DFT results

compound, space group, case, functional, remark, result
InGeTe2, "R-3m, rhombohedral", -1.5% biaxial strain in the (0001) plane, rev-vdW-DF2, -, mean atomic volume 29.1 Å3/atom
Bi2O2S, "P-3m1, trigonal", +2% biaxial strain in the (0001) plane, HSE06, -, mean atomic volume 18.7 Å3/atom
MgTiIrAl, "F-43m, cubic", +0.8% biaxial strain in the (001) plane, SCAN, -, calculated min. direct gap 1.299 eV
TiAs2O6H2, "P-3, trigonal", -, r2SCAN+D3(BJ), -, heat of formation -1.55 eV atom⁻¹
In3GaS6, "R3, rhombohedral", -, r2SCAN+D3(BJ)-ATM, -, heat of formation -0.79 eV atom⁻¹
Y4PNS2, "P2/m, monoclinic", -, LDA, -, electronic DOS in a window of about ±0.2 eV centered on the Fermi energy 0.307 states/eV per atom
AgSb2, "P-3m1, trigonal", on the lattice of CdSb2, r²SCAN, -, ρλ figure of merit for basal-plane transport 12.59 10⁻¹⁶ Ω m²; (ρλ)_c 15.19 10⁻¹⁶ Ω m²
ScHBrI, "R3m, rhombohedral", -, LDA, -, electron effective mass 1.16 m_e
Cd3Hg2S4Te, "R3m, rhombohedral", -, PET-MAD-S 1.6 (machine-learned potential), -, elastic constant C44 12.51 GPa; νH 0.376; longitudinal wave speed cL in a polycrystal 3.460 km/s; isotropic aggregate VS 1.544 km/s; Debye temperature from elastic constants 172.1 K
L12 TiIr3, -, -, RPA@PBEsol, doubtful: it includes the strain energy of another functional's geometry, heat of formation -0.72 eV atom⁻¹
NaLa2TaS6, P21/c, -, r²SCAN, -, average ε∞ 7.435; direction-averaged n(0) 2.727
B19 TiAu, "Pmma, orthorhombic", -, r²SCAN, -, net magnetic moment μ 0.57 μB per atom